Calculated properties

La2Pt6SnB [R-3m] | DFT-r2SCAN | colour CIELAB (L*): 79 | colour CIELAB (a*): 0.00 | colour CIELAB (b*): 9 | colour CIELAB (C*): 9
Sc4CuS2 [Cmcm] | DFT-r2SCAN | colour CIELAB (L*): 71 | colour CIELAB (a*): 2 | colour CIELAB (b*): 9 | colour CIELAB (C*): 9
Ti2Ta3B6 [Cmmm] | DFT-r2SCAN | colour CIELAB (L*): 75 | colour CIELAB (a*): 1 | colour CIELAB (b*): 4 | colour CIELAB (C*): 4
CuAg2Au8 [C2/m] | DFT-r2SCAN | colour CIELAB (L*): 85 | colour CIELAB (a*): 8 | colour CIELAB (b*): 20 | colour CIELAB (C*): 22